Computed values

When N-site Si (SiN) in pyrite-type GeN2 (Pa-3) (site fraction 1/16) is calculated with DFT (PBEsol), the substitution energy is 4.03 eV. We ran DFT (PBEsol) on Nb substituting for Ga in alpha-Ga2O3 (R-3c) (1 in 16) and found that its substitution energy is 0.93 eV. When Rh substituting for Co in Mn3Co (P4/mmm) (1 in 8) is calculated with DFT (PBEsol) (remark: doubtful), the substitution energy is 0.31 eV. When Ca substituting for Er in ErPd2Si2 (I4/mmm) (1 in 5) is calculated with DFT (PBEsol), the substitution energy is 0.41 eV.